Computed values

We ran HSE06-D3(BJ)//r2SCAN+rVV10 with a CCSD(T) cluster correction on the etch step (*N)3SiF + H2O(g) → (*N)2SiF(OH) + *NH (H2O breaking the Si-N back bond) on β-Si3N4(10-10) with 4.5 NH2 and 4.5 NH per nm² (1.32 nm² cell) (remark: not checked against measurements) and found that its reactant adsorption energy (negative if bound) is -0.63 eV.
We ran rev-vdW-DF2 on CH2CH2OH adsorbed on Mo(110) precovered with 2.3 (Cp) per nm² (1.75 nm² cell) and found that its d_O–H of the adsorbed species is 0.99 Å.
We ran harmonic transition-state theory on optB88-vdW//rev-vdW-DF2 on the dissociation of AlH(CH₃)₂* into Al(CH₃)₂* and H* on the Al-terminated θ-CuAl₂(001) surface precovered with 6.8 I atoms/nm² (surface cell area 1.46 nm²) (remark: the same calculation in rev-vdW-DF2 missed its lab check on clean surfaces' barriers; the surface itself rearranges; the layer rearranges into a higher form than its reference, and a lower one may exist; any barrier to entering the layer is left out) and found that its log10 of the reactive sticking coefficient at 300 °C, neglecting site blocking by the layer is -1.7.
We ran r2SCAN ΔSCF on Si on B's site next to a vacancy of N in h-BN (space group P63/mmc) (at the measured lattice, charge -2, atom: N with 2 B at 1.42 Å and 1 Si at 1.96 Å, 2.0 Å from the defect) (remark: such values missed their lab check) and found that its N 1s core-level binding energy shift from the defect-free crystal is -3.10 eV, its N 1s BE shift due to initial-state effects, relative to the perfect lattice is -2.70 eV and its ΔE_B(N 1s) due to final-state effects (vs. the pristine host) is -0.40 eV.